DFT results

r2SCAN+D3(BJ) gives InGa2TeSe2 (P3m1) (+3.6% biaxial strain in the (0001) plane, other dimensions held) a lowest optical phonon at the zone centre (negative if imaginary) of 12.57 cm⁻¹.